PBEsol gives CdNi5 (space group Cmmm) a volume of 11.7 Å³ per atom.

PET-OMat-S (machine-learned potential) gives Mo2WGe2 (space group P4/mbm) (on the lattice of Ti2WGe2) a bulk modulus of 179 GPa.

rev-vdW-DF2 predicts that TiOCl (space group Pmmn) (-2.25% uniaxial strain along [010], other dimensions held) has an energy relative to the unstrained cell of 8.030 meV/atom and a uniaxial stress, positive in tension of -6.622 GPa.

HSE06 predicts that Hf4MnGa (space group P4/mcc) has a density of states within about 0.4 eV of the Fermi level of 0.710 states/eV per atom.

HSE06 predicts that Sr2ScIn3O8 (space group R-3m) has an electron effective mass of 0.34 electron masses.

rVV10 gives C6H8B2Te4 (space group P-1) (pressure: 0.5 GPa) a volume of 15.5 Å³ per atom.

PBEsol gives PbTiGe2O7 (space group C2) (at the lattice parameters of CaTiGe2O7) (remark: doubtful) an electron effective mass of 2.98 electron masses.

HSE06 predicts that ZrNbAg12Sb2 (space group I4/mmm) has a theoretical band gap of 0.00 eV.

vdW-DF-C09 predicts that Pd2Co3In3 (space group P-62m) (at the lattice parameters of Pd2Au3In3) (remark: doubtful) has a density of states within about 0.2 eV of the Fermi level of 1.159 states/eV per atom.

GFN1-xTB (tight binding) gives Si7C6Ge (space group R3m) (pressure: 1 GPa) a density of states within about 0.4 eV of the Fermi level of 0.228 states/eV per atom.

GFN1-xTB (tight binding) gives Nb2MoWS6Se2 (space group P1) (-3% biaxial strain in the (001) plane) a volume of 16.0 Å³ per atom.

LDA predicts that NaHS (space group Pmc21) has an electron effective mass of 0.39 electron masses.

LDA gives RbKBrI (space group P4/mmm) (+1.6% equibiaxial strain in (110)) a theoretical band gap of 3.69 eV.

LAK gives NbVBr6 (space group P-31m) (remark: doubtful: it includes the strain energy of another functional's geometry) a formation energy of -1.36 eV per atom.

PBEsol predicts that Ta2NbN3 (space group P-6) has a volume of 11.2 Å³ per atom.

SCAN gives Hf3Pt (space group Pm-3n) (remark: doubtful: it includes the strain energy of another functional's geometry) a formation energy of -0.72 eV per atom.